First-principles data

## Ga2InPAs2 (space group I-4m2)
PET-OMat-S (machine-learned potential) results
volume: 25 A^3/atom

## CrB-type NiB
r2SCAN meta-GGA results
DOS within ~0.2 eV of EF: 0.268 states/eV per atom
average electron speed at the Fermi level: 4.806 10⁵ m/s
direction-averaged ωp: 5.078 eV
mean ρ0 × λ over crystal directions: 10.93 10⁻¹⁶ Ω m²

## fluorite-type PtAl2 (space group Fm-3m)
DFT-LDA results
DOS within ~0.2 eV of EF: 0.385 states/eV per atom
average electron speed at the Fermi level: 10.12 10⁵ m/s

## indium scandium nitride InScN2 (space group R3m)
DFT (PBEsol) results
electron effective mass: 0.20 m_0

## cubic ZnS, +0.75% uniaxial strain along [111]
DFT (PBEsol) results
length of lattice vector a: 5.359 Å
volumetric mass density: 4.206 g/cm^3
average nearest-neighbor distance: 2.319 Å
shortest center-to-vertex distance in the Zn coordination polyhedron: 2.319 Å
longest Zn–neighbour distance in the first coordination sphere: 2.324 Å
experimental value: unstrained ZnS (sphalerite, F-43m): density 4 g/cm³ (298 K); unstrained ZnS (β, F-43m): a = 5.42 Å

## VNbCO (space group P3m1)
DFT (PBE) results
DOS within ~0.2 eV of EF: 0.450 states/eV per atom
average electron speed at the Fermi level: 3.065 10⁵ m/s

## VTi2CN2 (space group I4/mmm)
DFT (PBEsol) results
volume: 9 A^3/atom

## titanium tantalum carbide TiTaC (space group P3m1)
revPBE results
volume: 14 A^3/atom

## TiMoC (space group I-4m2)
r2SCAN meta-GGA results
remark: without LO-TO splitting
highest-frequency Γ mode without LO–TO splitting: 755 cm⁻¹

## bcc K, -0.8% biaxial strain in the (110) plane
r2SCAN meta-GGA results
ρ(300 K): 3 μΩ cm
experimental value: unstrained K (bcc, Im-3m): resistivity 7.19 μΩ cm (295 K)

## zinc-blende CdSe (space group F-43m), -2.4% uniaxial strain along [001]
PW91 results
directional harmonic mean hole mass ⟨1/mh*⟩⁻¹: 0.127 m_0
strain energy: 1.350 meV/atom
tension-positive uniaxial stress: -0.543 GPa
experimental value: unstrained CdSe (P63mc): hole mass 0.6 m_e (density-of-states)

## zinc-blende GaAs
HSE06 hybrid DFT results
theoretical Eg (direct): 1.417 eV
experimental value: band gap 1.43 eV (zincblende)